Crystal  Symmetry  System  Functional  Remark  Result
amorphous multicomponent oxide with In, Ga and Zn cations in a mole ratio of 2:1:3  -  O atom (of a hydroxyl; neighbours In at 2.16 Å (which has 6 O), Zn at 2.21 Å (5 O), In at 2.27 Å (6 O); H at 0.993 Å; 0.99 Å from the defect) at interstitial H (charge -1; as a hydroxyl; nearest metals Zn at 2.4 Å, Ga at 2.4 Å, In at 2.6 Å, In at 2.8 Å and Zn at 3.0 Å)  DFT-r2SCAN  not checked against measurements; a learned potential made the glass; metals trap two of the electrons, and in HSE06 such forms are almost never as stable as charge +1; without the cell's charged background, about 0.2 eV higher per unit of positive charge; with the core hole its sign may differ  initial-state contribution to the O 1s binding energy shift from the average over O atoms in the defect-free film 0.55 eV; O 1s binding energy shift in the initial-state approximation, relative to the same atom without the defect 0.58 eV
gaseous Fe2(StBu)2(NO)4 in the saturated vapor over solid Fe2(StBu)2(NO)4  -  molecular solid, C2/m, 1 f.u. per primitive cell  rev-vdW-DF2  this method missed its lab check on differences between like compounds; melting and decomposition are ignored; this method overstates metal-organics' vapor pressures, on average over tenfold; this functional's sublimation energies depend on the pseudopotentials  mole fraction at the temperature giving a vapor pressure of 1 Torr 1
(001)Si/Si₄O₅N₂ structure  -  Si atom (bonded to 1 N at 1.87 Å and 3 Si at 2.42 to 2.45 Å; bonded to the added N; 1.8 Å into the Si from the interface) at a Si dangling bond (backed by three Si, a centre of the Pb family) with N in place of the Si (charge 0; 0.8 Å into the Si from the interface) in a stack  DFT-HSE06  one small model of the interface  net charge on Si from ground-state IAO population analysis 0.35 e
monoclinic HfO2  P21/c  W on Hf's site next to interstitial H, charge 0, C1 symmetry  DFT-r2SCAN  -  H–W bond length at the defect 1.651 Å; total spin magnetic moment 1 μ_B